DFT results

Zr<sub>2</sub>TiY (P3m1), -1.5% biaxial strain in the (0001) plane, other dimensions held | r²SCAN | electronic DOS in a window of about ±0.4 eV centered on the Fermi energy: 1.125 states/eV per atom
AlNbTiC (P6<sub>3</sub>mc) | optB88-vdW | electronic DOS in a window of about ±0.4 eV centered on the Fermi energy: 0.364 states/eV per atom | energy relative to the P-3m1 ordering: -21.96 meV/atom
TiMn2 (P63/mmc) | WC | electronic DOS in a window of about ±0.4 eV centered on the Fermi energy: 1.327 states/eV per atom | maximum spin magnetic moment on a single atom: 0.000 Bohr magnetons
Hf3Ti2Ga3 (P63/mcm) | r²SCAN | electronic DOS in a window of about ±0.4 eV centered on the Fermi energy: 0.632 states/eV per atom | degree of spin polarisation around E<sub>F</sub>: -8.64 % | maximum spin magnetic moment on a single atom: 0.556 Bohr magnetons